{"formula": "monoclinic Sr₄In₂O₇ (100) surface", "sg": "P2₁/c, No. 14", "xc": "r2SCAN", "ionisation energy [eV]": 5.09}
{"formula": "ecandrewsite (zinc metatitanate)", "xc": "Boltzmann equation in r2SCAN+rVV10", "r2SCAN BTE coherent share of κ_lat at 300 K [%]": 7.68, "ratio of maximum to minimum directional lattice thermal conductivity at 300 K from the Boltzmann transport equation with the r2SCAN functional": 1.20, "lowest directional κL at 300 K (r2SCAN, phonon BTE) [W m-1 K-1]": 6.10, "mean phonon Γ/ω at 300 K (r2SCAN BTE) [%]": 2.92, "directionally averaged lattice thermal conductivity κL at 300 K from the r2SCAN phonon BTE [W m-1 K-1]": 6.89, "average lattice thermal conductivity at 300 K for a grain size of 20 nm (r2SCAN+rVV10) [W m-1 K-1]": 3.09}
{"formula": "antiperovskite Sr₃SnO", "sg": "Pm3̄m, No. 221", "xc": "r2SCAN", "incompressibility [GPa]": 49}
{"formula": "PdPt8", "sg": "I4/mmm", "xc": "r2SCAN, from the optical spectrum", "plasma frequency of the Drude term [eV]": 7.68}
{"formula": "tetragonal MgZnS₂", "sg": "P4̄m2, No. 115", "xc": "HSE06", "calculated band gap [eV]": 3.76}
{"formula": "tetragonal Mg₂SnGeP₄", "sg": "I4̄, No. 82", "case": "temperature: 900, carriers: electrons, doping: 19", "xc": "r2SCAN", "POP share of the total electron scattering rate at 900 K (pure crystal) [%]": 85, "1/τ_POP (electrons, pure crystal, 900 K) [per ps]": 111.7, "electrical conductivity σ calculated with AMSET for 10¹⁹ cm⁻³ electron doping at 900 K [S/cm]": 23, "electron deformation potential [eV]": 1.4, "high-frequency dielectric constant used as input to AMSET": 8.3, "static relative permittivity supplied to AMSET": 10.7}
{"formula": "tetragonal NaBa₄Cd₃", "sg": "P4/mmm, No. 123", "xc": "r2SCAN", "incompressibility [GPa]": 15}
{"formula": "rhombohedral Gd₃InO₆", "sg": "R3̄, No. 148", "xc": "Meep, on r2SCAN with the gap of HSE06", "wire grid polarizer contrast ratio at 193 nm [dB]": 14.7, "wire-grid polarizer transmittance at 193 nm [%]": 33}
{"formula": "rh-indium oxide", "experiment": "density = 7.3115 g/cm³ (α, corundum); In2O3 (bixbyite, Ia-3): band gap = 2.9 eV", "xc": "HSE06", "calculated direct band gap [eV]": 2.78, "ρ [g/cm^3]": 7.27, "energy above the lowest-energy combination of other phases [meV per atom]": 26}
{"formula": "half-Heusler MgNiSb", "sg": "F4̄3m, No. 216", "case": "wavelength: 555, thickness: 200", "xc": "PBEsol, for the best-conducting or the mean polarisation", "remark": "above a zero of ε1 at 1.64 eV that is too damped to count", "lowest plasmon resonance energy (max-conductivity or avg. polarization) [eV]": 15.00}
{"formula": "stibioclaudetite (SbAsO₃)", "sg": "P2₁/c, No. 14", "xc": "HSE06+D3", "calculated direct band gap [eV]": 4.56, "calculated band gap with SOC [eV]": 4.43, "ρ [g/cm^3]": 5.24, "energy above the lowest-energy combination of other phases [meV per atom]": -13}
{"formula": "monoclinic Sc₆O₅", "sg": "C2/m, No. 12", "xc": "r2SCAN, harmonic", "lowest zone-centre optical mode frequency calculated with r2SCAN (negative if imaginary) [cm^-1]": 168, "maximum Γ-point phonon frequency ω_max (r²SCAN, no non-analytic term correction) [cm^-1]": 465, "DFT (r2SCAN) frequency of the lowest-lying period-doubling lattice mode (imaginary taken as negative) [cm^-1]": 106, "frequency of the leading phonon instability in r²SCAN (negative, 0 if no mode is unstable) [cm^-1]": 0, "highest lattice vibrational frequency from the r2SCAN meta-GGA [cm^-1]": 465, "average phonon frequency (r2SCAN) [cm^-1]": 303}
{"formula": "triclinic Rb₂Li₂GeO₄ (011) surface", "sg": "P1̄, No. 2", "xc": "r2SCAN+rVV10", "E_surf [J/m²]": 0.56}
{"formula": "corundum-type rhodium(III) oxide", "case": "wavelength: 320", "xc": "HSE06 with independent particles", "α_HSE06(320 nm) [per μm]": 55.14, "independent-particle optical dielectric constant from the HSE06 band structure": 7.86}
{"formula": "orthorhombic Hf₂N₂S", "sg": "Immm, No. 71", "xc": "r2SCAN+rVV10", "lattice thermal conductivity κa at 300 K from r2SCAN BTE calculations [W m-1 K-1]": 19.46, "κL along b at 300 K (r2SCAN, phonon BTE) [W m-1 K-1]": 18.07, "lattice thermal conductivity κL in the c direction at 300 K from the phonon BTE with the r2SCAN functional [W m-1 K-1]": 8.41, "mean free path above which phonons carry half of the heat at 300 K (Boltzmann transport, r²SCAN) [nm]": 67.3, "Tr(κL)/3 of the isotopically pure material at 300 K (BTE, r2SCAN functional) [W m-1 K-1]": 15.41, "fractional four-phonon contribution to the inverse lifetime of heat-carrying phonons at 300 K from Boltzmann transport theory at the r2SCAN level [%]": 11.7}
{"formula": "orthorhombic Y₂SiP", "sg": "Cmcm, No. 63", "xc": "Boltzmann equation in r2SCAN", "remark": "without scattering by electrons; metallic, and in good metals electrons carry most of the heat; the lattice part leaves out scattering by electrons, so may be too high", "ratio of maximum to minimum directional lattice thermal conductivity at 300 K from the Boltzmann transport equation with the r2SCAN functional": 2.56, "lowest directional κL at 300 K (r2SCAN) [W m-1 K-1]": 6.28, "directionally averaged lattice thermal conductivity κL at 300 K from the r2SCAN phonon BTE [W m-1 K-1]": 12.45}
{"formula": "rhombohedral Al₆Ge₅", "sg": "R3̄c, No. 167", "xc": "HSE06", "κL along the highest-κL direction (BTE, HSE06, 300 K) [W m-1 K-1]": 7.03}
{"formula": "rhombohedral Ba₄SrHf₅O₁₅", "sg": "R3̄m, No. 166", "xc": "r2SCAN", "volume [Å³/atom]": 14.5}
{"formula": "orthorhombic iron oxychloride (FeOCl)", "sg": "Pmmn, No. 59", "xc": "r2SCAN+U+rVV10", "net spin moment [μB per atom]": 0.00}
{"formula": "3C-SiC", "sg": "F-43m", "case": "(111) surface", "experiment": "SiC (phase not stated): mean surface energy = 2.8 J/m² (ceramic)", "xc": "r2SCAN+rVV10", "remark": "may be polar", "E_surf [J/m²]": 4.48}
{"formula": "tetragonal Cd₂SiS₄", "sg": "I4̄, No. 82", "case": "carriers: both", "xc": "PBEsol, with HSE06's band energies", "remark": "not converged", "hole mobility parallel to the c axis of a uniaxial crystal [cm2/V·s]": 0.0}
{"formula": "CaMg2F6", "sg": "C2/m", "xc": "an optimally tuned hybrid", "calculated band gap [eV]": 13.04}
{"formula": "orthorhombic K₃SmO₃", "sg": "Imma, No. 74", "xc": "r2SCAN", "formation energy per atom [eV/atom]": -2.11}
{"formula": "orthorhombic K₂SrCdP₂", "sg": "Pmc2₁, No. 26", "xc": "r2SCAN-L", "change of ¹¹³Cd's shielding with volume [ppm per %]": 10.45, "largest ¹¹³Cd shielding span [ppm]": 414}
{"formula": "tetragonal FeGa₂Se₄", "sg": "P4̄2m, No. 111", "xc": "HSE06", "calculated direct band gap [eV]": 2.09, "calculated band gap with SOC [eV]": 2.09}
{"formula": "trigonal InSiO₃", "sg": "P3̄1m, No. 162", "xc": "r2SCAN", "ρ [g/cm^3]": 4.70, "energy above the lowest-energy combination of other phases [meV per atom]": 301, "E_coh per atom [eV/atom]": 5.24}
{"formula": "marcasite-type ruthenium diantimonide", "xc": "Boltzmann equation in the hybrid HSE06", "HSE06 BTE fraction of phonon thermal conductivity arising from intermode tunneling at 300 K [%]": 0.22, "max-to-min anisotropy ratio of the phonon thermal conductivity at 300 K from HSE06 BTE calculations": 1.15, "phonon thermal conductivity κph in the direction where it is lowest, from the Boltzmann equation with HSE06 at 300 K [W m-1 K-1]": 26.59, "mean fractional phonon linewidth ⟨Γ/ω⟩ at T = 300 K from HSE06 [%]": 0.3, "average lattice thermal conductivity at 300 K (HSE06) [W m-1 K-1]": 28.28}
{"formula": "orthorhombic Sc₅Si₆", "sg": "Cmmm, No. 65", "xc": "r2SCAN", "formation energy per atom [eV/atom]": -0.76}
{"formula": "FeCoAl4", "sg": "P4/mmm", "xc": "r2SCAN", "incompressibility [GPa]": 147}
{"formula": "trigonal LiTaTeO₆", "sg": "P3̄1c, No. 163", "case": "temperature: 300", "xc": "r2SCAN", "lattice thermal conductivity along the most conductive direction at 300 K (BTE, r2SCAN) [W m-1 K-1]": 17.37, "Tr(κL)/3 of the isotopically pure material at 300 K (BTE, r2SCAN functional) [W m-1 K-1]": 12.74, "fractional four-phonon contribution to the inverse lifetime of heat-carrying phonons at 300 K from Boltzmann transport theory at the r2SCAN level [%]": 3.7, "mean free path above which phonons carry half of the heat at 300 K (Boltzmann transport, r²SCAN) [nm]": 52.4, "lattice thermal conductivity κa at 300 K from r2SCAN BTE calculations [W m-1 K-1]": 10.30, "κL along b at 300 K (r2SCAN, phonon BTE) [W m-1 K-1]": 10.30}
{"formula": "Ca6SiO8", "sg": "Fm-3m", "xc": "r2SCAN", "lattice thermal conductivity κa at 300 K from r2SCAN BTE calculations [W m-1 K-1]": 7.65, "κL along b at 300 K (r2SCAN, phonon BTE) [W m-1 K-1]": 7.65, "lattice thermal conductivity κL in the c direction at 300 K from the phonon BTE with the r2SCAN functional [W m-1 K-1]": 7.65, "mean free path above which phonons carry half of the heat at 300 K (Boltzmann transport, r²SCAN) [nm]": 47.0, "Tr(κL)/3 of the isotopically pure material at 300 K (BTE, r2SCAN functional) [W m-1 K-1]": 7.76, "fractional four-phonon contribution to the inverse lifetime of heat-carrying phonons at 300 K from Boltzmann transport theory at the r2SCAN level [%]": 3.8}
{"formula": "cubic CaCu₃Sn₄O₁₂", "sg": "Im3̄, No. 204", "case": "start: r²SCAN", "xc": "G0W0 from r2SCAN", "G0W0 quasiparticle band gap (r2SCAN starting point) [eV]": 3.02, "smallest same-spin direct gap from G0W0 on top of r²SCAN [eV]": 3.02, "CBM spin splitting (G0W0, r²SCAN starting point) [eV]": 0.08, "VBM spin splitting from G0W0 with an r2SCAN starting point [eV]": 0.49}